Simulation summary

| compound | space group | functional | result |
|---|---|---|---|
| ZnNiFeF₆ | P4₂nm | r2SCAN+U shifted to the HSE06 gap | long-wavelength index of refraction 1.55; ε_inf 2.40; real part of the complex refractive index at 589 nm 1.56; optical birefringence (λ → ∞) 0.022; optical birefringence at 589 nm 0.022; Abbe coefficient 60 |
| CsLi2TlBr6 | P1 | r2SCAN+rVV10 shifted to the HSE06 gap | long-wavelength index of refraction 1.94; ε_inf 3.76; real part of the complex refractive index at 589 nm 2.08; optical birefringence (λ → ∞) 0.046; optical birefringence at 589 nm 0.087; absorption threshold for vertical transitions at α = 1 μm⁻¹ 2.51 eV |
| Rb3Am(PO4)2 | P-3m1 | r2SCAN shifted to the HSE06 gap | long-wavelength index of refraction 1.60; ε_inf 2.57; real part of the complex refractive index at 589 nm 1.62; optical birefringence (λ → ∞) 0.006; optical birefringence at 589 nm 0.007; Abbe coefficient 67 |
| CdPtF₆ | P3̄1c | r2SCAN shifted to the HSE06 gap | long-wavelength index of refraction 1.68; ε_inf 2.83; real part of the complex refractive index at 589 nm 1.71; optical birefringence (λ → ∞) 0.023; optical birefringence at 589 nm 0.025; Abbe coefficient 39 |
| CsLuS2 | R-3m | r2SCAN+rVV10 shifted to the HSE06 gap | long-wavelength index of refraction 2.20; ε_inf 4.82; real part of the complex refractive index at 589 nm 2.29; optical birefringence (λ → ∞) 0.045; optical birefringence at 589 nm 0.056; Abbe coefficient 17 |
| Cs₂CuNbS₄ | Fddd | r2SCAN+rVV10 shifted to the HSE06 gap | long-wavelength index of refraction 2.18; ε_inf 4.74; real part of the complex refractive index at 589 nm 2.32; optical birefringence (λ → ∞) 0.224; optical birefringence at 589 nm 0.278; Abbe coefficient 9.7 |
| Na2MgP2O7 | R32 | r2SCAN shifted to the HSE06 gap | long-wavelength index of refraction 1.50; ε_inf 2.24; real part of the complex refractive index at 589 nm 1.51; optical birefringence (λ → ∞) 0.007; optical birefringence at 589 nm 0.008; Abbe coefficient 78 |
| GdCu2ScO2Se2 | P4mm | r2SCAN shifted to the HSE06 gap | long-wavelength index of refraction 2.71; ε_inf 7.36; real part of the complex refractive index at 589 nm 2.97; optical birefringence (λ → ∞) 0.063; optical birefringence at 589 nm 0.130; absorption threshold for vertical transitions at α = 1 μm⁻¹ 2.43 eV |
| skutterudite Co2Ge3Te3 | R-3 | r2SCAN shifted to the HSE06 gap | long-wavelength index of refraction 4.38; ε_inf 19.2; real part of the complex refractive index at 589 nm 6.14; optical birefringence (λ → ∞) 0.005; optical birefringence at 589 nm 0.002; absorption threshold for vertical transitions at α = 1 μm⁻¹ 1.24 eV |
| NaLiCa₂Cl₆ | R3 | r2SCAN+rVV10 shifted to the HSE06 gap | long-wavelength index of refraction 1.66; ε_inf 2.76; real part of the complex refractive index at 589 nm 1.68; optical birefringence (λ → ∞) 0.005; optical birefringence at 589 nm 0.006; Abbe coefficient 47 |
| CH₁₀BN₃ | I4₁/amd | r2SCAN+rVV10 shifted to the HSE06 gap | long-wavelength index of refraction 1.56; ε_inf 2.44; real part of the complex refractive index at 589 nm 1.58; optical birefringence (λ → ∞) 0.074; optical birefringence at 589 nm 0.079; Abbe coefficient 48 |
| Bi3B5O12 | Pnma | r2SCAN+rVV10 shifted to the HSE06 gap | long-wavelength index of refraction 1.95; ε_inf 3.81; real part of the complex refractive index at 589 nm 1.99; optical birefringence (λ → ∞) 0.070; optical birefringence at 589 nm 0.076; Abbe coefficient 34 |
| Ba₂BiFeO₆ | Fm3̄m | r2SCAN+U shifted to the HSE06 gap | long-wavelength index of refraction 2.41; ε_inf 5.80; real part of the complex refractive index at 589 nm 2.78; absorption threshold for vertical transitions at α = 1 μm⁻¹ 2.18 eV; theoretical absorption edge offset above Eg 1.06 eV; absorption threshold for vertical transitions at α = 10 μm⁻¹ 2.49 eV |
| Rb₂PdC₂ | P3̄m1 | r2SCAN shifted to the HSE06 gap | long-wavelength index of refraction 2.17; ε_inf 4.70; real part of the complex refractive index at 589 nm 2.53; optical birefringence (λ → ∞) 0.677; optical birefringence at 589 nm 1.223; absorption threshold for vertical transitions at α = 1 μm⁻¹ 2.42 eV |
| NaMg2(SO3)2(OH)·H2O | P-1 | r2SCAN+rVV10 shifted to the HSE06 gap | long-wavelength index of refraction 1.61; ε_inf 2.60; real part of the complex refractive index at 589 nm 1.63; optical birefringence (λ → ∞) 0.086; optical birefringence at 589 nm 0.091; Abbe coefficient 59 |
| C₂H₈NCl | P2₁/m | r2SCAN+rVV10 shifted to the HSE06 gap | long-wavelength index of refraction 1.61; ε_inf 2.58; real part of the complex refractive index at 589 nm 1.62; optical birefringence (λ → ∞) 0.045; optical birefringence at 589 nm 0.048; Abbe coefficient 59 |